Calculated properties

SnCdAsP (space group No. 24) | r2SCAN+rVV10 and r2SCAN (remark: signs depend on the cell's orientation) | piezoelectric matrix element e14 (stress-charge form): -0.08 C m⁻² | piezoelectric matrix element e25 (stress-charge form): -0.08 C m⁻² | piezoelectric matrix element e36 (stress-charge form): 0.00 C m⁻²
Al₂GaSb₃ (space group No. 9) | r2SCAN+rVV10 and r2SCAN (remark: signs depend on the cell's orientation) | piezoelectric matrix element e31 (stress-charge form): 0.07 C m⁻² | piezoelectric matrix element e32 (stress-charge form): 0.07 C m⁻² | piezoelectric matrix element e33 (stress-charge form): -0.14 C m⁻² | piezoelectric matrix element e35 (stress-charge form): 0.00 C m⁻²
V₄FeMnO₁₂ (space group No. 5) | r2SCAN+U and HSE06 (remark: signs depend on the cell's orientation) | piezoelectric matrix element e34 (stress-charge form): -0.07 C m⁻² | piezoelectric matrix element e36 (stress-charge form): 0.12 C m⁻²
Hf2ON2 (space group P1) | r²SCAN (remark: signs depend on the cell's orientation) | piezoelectric matrix element e21 (stress-charge form): -0.01 C m⁻² | piezoelectric matrix element e22 (stress-charge form): -0.01 C m⁻² | piezoelectric matrix element e23 (stress-charge form): -0.10 C m⁻² | piezoelectric matrix element e24 (stress-charge form): -0.04 C m⁻² | piezoelectric matrix element e25 (stress-charge form): 0.01 C m⁻² | piezoelectric matrix element e26 (stress-charge form): -0.07 C m⁻²
MoMg₃O₆ (space group No. 146) | r²SCAN (remark: signs depend on the cell's orientation) | piezoelectric matrix element e11 (stress-charge form): -0.35 C m⁻² | piezoelectric matrix element e14 (stress-charge form): 0.39 C m⁻² | piezoelectric matrix element e15 (stress-charge form): 1.09 C m⁻² | piezoelectric matrix element e22 (stress-charge form): 0.38 C m⁻² | piezoelectric matrix element e31 (stress-charge form): 0.69 C m⁻² | piezoelectric matrix element e33 (stress-charge form): 0.97 C m⁻²
FeW₃P₆O₂₄ (space group No. 1) | r2SCAN+U and HSE06 (remark: signs depend on the cell's orientation) | piezoelectric matrix element e21 (stress-charge form): 0.05 C m⁻² | piezoelectric matrix element e22 (stress-charge form): -0.11 C m⁻² | piezoelectric matrix element e23 (stress-charge form): -0.12 C m⁻² | piezoelectric matrix element e24 (stress-charge form): -0.13 C m⁻² | piezoelectric matrix element e25 (stress-charge form): -0.11 C m⁻² | piezoelectric matrix element e26 (stress-charge form): 0.09 C m⁻²
CuAlBr4 (space group P-42c) | r2SCAN+rVV10 and r2SCAN (remark: signs depend on the cell's orientation) | piezoelectric matrix element e14 (stress-charge form): 0.09 C m⁻² | piezoelectric matrix element e36 (stress-charge form): 0.10 C m⁻²
Pt₄TiHf₂Sb₄ (space group No. 121) | r²SCAN (remark: signs depend on the cell's orientation) | piezoelectric matrix element e14 (stress-charge form): -0.08 C m⁻² | piezoelectric matrix element e36 (stress-charge form): -0.02 C m⁻²
AlPSe₃S (space group No. 1) | r2SCAN+rVV10 and r2SCAN (remark: signs depend on the cell's orientation) | piezoelectric matrix element e11 (stress-charge form): 0.06 C m⁻² | piezoelectric matrix element e12 (stress-charge form): 0.05 C m⁻² | piezoelectric matrix element e13 (stress-charge form): 0.02 C m⁻² | piezoelectric matrix element e14 (stress-charge form): -0.02 C m⁻² | piezoelectric matrix element e15 (stress-charge form): 0.04 C m⁻² | piezoelectric matrix element e16 (stress-charge form): 0.02 C m⁻²
Hg2SnSiP4 (space group I-4) | r²SCAN (remark: signs depend on the cell's orientation) | piezoelectric matrix element e14 (stress-charge form): 0.25 C m⁻² | piezoelectric matrix element e15 (stress-charge form): -0.07 C m⁻² | piezoelectric matrix element e31 (stress-charge form): -0.03 C m⁻² | piezoelectric matrix element e36 (stress-charge form): -0.20 C m⁻²
GaInZnTeS₃ (space group No. 1) | r2SCAN+rVV10 and r2SCAN (remark: signs depend on the cell's orientation) | piezoelectric matrix element e11 (stress-charge form): 0.07 C m⁻² | piezoelectric matrix element e12 (stress-charge form): 0.04 C m⁻² | piezoelectric matrix element e13 (stress-charge form): 0.05 C m⁻² | piezoelectric matrix element e14 (stress-charge form): -0.15 C m⁻² | piezoelectric matrix element e15 (stress-charge form): 0.05 C m⁻² | piezoelectric matrix element e16 (stress-charge form): 0.00 C m⁻²
CuAg₂AsO₄ (space group No. 1) | r²SCAN (remark: signs depend on the cell's orientation) | piezoelectric matrix element e21 (stress-charge form): -0.29 C m⁻² | piezoelectric matrix element e22 (stress-charge form): 0.12 C m⁻² | piezoelectric matrix element e23 (stress-charge form): 0.08 C m⁻² | piezoelectric matrix element e24 (stress-charge form): 0.01 C m⁻² | piezoelectric matrix element e25 (stress-charge form): 0.28 C m⁻² | piezoelectric matrix element e26 (stress-charge form): -0.11 C m⁻²